DFT results

With PBEsol ΔSCF on r2SCAN+rVV10 geometries, we obtain for a Cl atom (in Cl3MoO; bonded to Mo, and to Hf of the surface; Cl-Mo 2.47 Å, Cl-surface Hf 2.70 Å; one of 2 alike) of the adsorbed product of the step O-H* + MoOCl4 → O-MoOCl3* + HCl on hydroxylated m-HfO2(-111) with terminal and bridging OH coverages of 2.3 and 2.3 nm⁻² (areal coverage of 0.76 per square nanometer) (remark: not checked against measurements; the product may have lower forms) a Cl 2p3/2 binding energy minus that of Cl bonded to Mo in gaseous MoOCl4 of -1.83 eV.
Calculations on a single gas-phase pair of neutral Cu and Ta atoms (lowest-energy state found, classical scattering from the repulsive branch, Ta incident on Cu at rest, as a function of laboratory energy) with scalar-relativistic r2SCAN (remark: not checked against measurements) yield a nuclear stopping cross-section Sn(E) at E = 385 eV of 608 eV Å², a nuclear stopping cross-section Sn(E) at E = 1154 eV of 1190 eV Å², a nuclear stopping cross-section Sn(E) at E = 3848 eV of 2330 eV Å² and a nuclear stopping cross-section Sn(E) at E = 11543 eV of 3940 eV Å².
With r²SCAN, we obtain for interstitial Zn in amorphous Si3N4 (net charge 0, mean of the cells) (remark: a learned potential made the glass; the guest binds to a flaw of the glass in some cells) a Bader net charge qB of Zn at the initial site of the migration path of 0.90 e, an initial-state total magnetic moment for migration of 0 μ_B, a Zn nearest-neighbor distance before migration of 1.95 angstrom and a glass strain energy at the initial minimum of the migration path of 3.50 eV.
Calculations on the gas-phase reaction MoO2I2 + H2 → MoO2HI + HI with r2SCAN-D4//ωB97M-V (remark: not checked against measurements) yield an enthalpy of activation, ΔH‡, at T = 298 K for a single step, with separated reactants as the zero of enthalpy of 143.7 kJ/mol.
Calculations on the coincidence interface of Si-terminated CoSi2(111) with Ru(0001) (7:13 surface unit cells, twist angle 5.2°, in-plane strain in Ru of 2% and 2%) with RPBE (remark: the same calculation in r2SCAN missed its lab check; an idealized interface) yield a work of adhesion, Wad of 3.19 J/m2.
With CCSD(T)//ωB97X-D3(BJ), we obtain for dissociative electron capture by gaseous SiH2I to give SiH2⁻ and atomic iodine (remark: not checked against measurements) a thermochemical threshold at 0 K of 1.12 eV.
Calculations on Sn on Si's site next to a vacancy of Si in diamond cubic Si (Fd-3m) (charge -1, spin 1/2, about C2h symmetry, nucleus: Si with 4 Si at 2.35 to 2.36 Å, 3.9 Å from the atom with the most spin, mean of 4 alike) with PBEsol on HSE06 geometries (remark: sensitive to the k-mesh; the isotropic part lacks core polarization) yield an A_iso(²⁹Si) of -4.51 MHz and an anisotropic HF interaction constant b for ²⁹Si (defined by A∥ = a + 2b) of -2.07 MHz.
With r2SCAN with semicore states, we obtain for an O atom (bonded to 1 In, 2 Ga and 1 Zn at 1.94 to 2.39 Å) in amorphous In-Ga-Zn oxide (In:Ga:Zn = 2:1:1) (defect-free, quenched sample 4) (remark: such values missed their lab check; a learned potential made the glass) an electric quadrupole coupling constant C_Q of the O-17 nucleus of -1.44 MHz.
With PBE0-D3(BJ)//ωB97X-D3(BJ), we obtain for the gas-phase dissociative ionization e⁻ + Mg(SiH3)Cl → Mg(SiH3) + Cl⁺ + 2 e⁻ (remark: not checked against measurements) a thermochemical threshold at 0 K of 17.69 eV.
With ωB97M(2)//PBE0-D3(BJ), we obtain for the gas-phase reaction TiCp(NH2)3 → TiCp(NH2)2 + NH2 (remark: not checked against measurements) a ΔH_diss(298 K) of the bond of 321.8 kJ/mol.
With HSE06, we obtain for the complex formed by B on a lattice site and Mg on a lattice site in C (Fd-3m) (energetically preferred configuration in each charge state) a variation in defect formation energy with Fermi level at the top of the valence band, charge state +1, isotropic volume change of -1.5% of 468 meV, a variation in defect formation energy with Fermi level at the top of the valence band, charge state +1, isotropic volume change of +1.5% of -463 meV, a change in defect formation energy at -2% biaxial strain in the (001) plane, most favorable orientation, charge state +1, Fermi level at the VBM of 1185 meV, a change in defect formation energy at +2% biaxial strain in the (001) plane, most favorable orientation, charge state +1, Fermi level at the VBM of -885 meV, a ΔE_form (-1% strain, uniaxial stress ∥ [110], q = +1, EF at VBM, most stable orientation) of 314 meV and a ΔE_form (+1% strain, uniaxial stress ∥ [110], q = +1, EF at VBM, most stable orientation) of -218 meV.
With LAK on r2SCAN geometries, we obtain for an O atom (bonded to 2 In and 2 Zn; 2.88 Å from the defect) at interstitial H (charge -1; as H on metal; nearest metals Ga at 1.6 Å, Zn at 1.7 Å, Ga at 3.1 Å, Ga at 3.1 Å and Ga at 3.1 Å) in amorphous InGaZnO4 of low density (5.53 g/cm³) (remark: such values missed their lab check; a learned potential made the glass; usually not the lowest form at this charge) an electric quadrupole coupling constant C_Q of the O-17 nucleus of 1.89 MHz.
Calculations on the initial uptake of RuO4 after the inhibitor (dimethylamino)trimethylsilane (100 Pa; a layer with a one-molecule gap in each cell wherever it stays, which leaves SiOCH with none) on clean Ru(0001) vs. methylated amorphous SiO2 as a proxy for SiOCH, with Si-CH3 and OH densities of 2.8 and 1.4 nm⁻² (precursor gas at 10 Pa) with transition-state theory on rev-vdW-DF2//r2SCAN+rVV10 (no better than guessing on published processes) (remark: this method missed its lab check on sticking probabilities; first steps on ideal surfaces, not a film's selectivity; one patch of a glass that a learned potential made; the slab may have a lower form; this approach missed its lab check on selectivity; uptake on Ru(0001) may be too high; uptake on SiOCH may be too low) yield a lg of the substrate-to-substrate uptake rate ratio, Ru(0001) divided by SiOCH, T = 150 °C of 13.8, a lg of the substrate-to-substrate uptake rate ratio, Ru(0001) divided by SiOCH, T = 250 °C of 11.9 and a lg of the substrate-to-substrate uptake rate ratio, Ru(0001) divided by SiOCH, T = 350 °C of 10.6.
With rev-vdW-DF2, we obtain for the reaction Ru(C2H5)Cp(CO)2* → Ru(C2H5)(CO)2* + (Cp)* on Ru(0001) (remark: this method puts whole depositions too far uphill) a surface reaction energy ΔE, each adsorbate in its own cell of -1.27 eV.
Calculations on MoSi2-type Au2Al (I4/mmm) (r2SCAN structure) with HSE06 + Boltzmann transport with a constant mean free path (remark: not checked against measurements; the lattice has imaginary phonons at 295 K in one or more functionals) yield a transverse Lorentz-force magnetoresistance Δρ/ρ (mean over three axes, B × MFP = 100 T nm) of 0.57 %, a transverse Lorentz-force magnetoresistance Δρ/ρ (mean over three axes, B × MFP = 1000 T nm) of 24 %, a relative resistivity change from orbital motion in a longitudinal magnetic field, averaged over three axes at Bℓ = 100 T nm of 0.37 % and a relative resistivity change from orbital motion in a longitudinal magnetic field, averaged over three axes at Bℓ = 1000 T nm of 16 %.
With ωB97M-V//ωB97X-D3(BJ), we obtain for the gas-phase dissociative electron attachment e⁻ + ZrPhCl3 → ZrPhCl2 + Cl⁻ (remark: not checked against measurements) a thermochemical threshold at 0 K of 1.48 eV.